Formula  Symmetry  Method  ΔHf [eV per atom]
orthorhombic Zr₂LaNaO₆  #26  DFT-r2SCAN  -3.50
ScZr2Ni2  R-3  DFT-r2SCAN  -0.31
monoclinic lithium tetrafluoroaluminate (LiAlF₄)  #14  DFT-r2SCAN  -3.64
K2CaBr4  Pbam  r²SCAN+rVV10  -2.14
Be4PoSe3  Pmn21  r²SCAN+rVV10  -0.67
ScZr2PS4  R-3m  DFT-r2SCAN  -1.59
orthorhombic WMg₃N₄  #62  r²SCAN+rVV10  -1.08
cubic NbInO₃  #221  DFT-r2SCAN  -2.15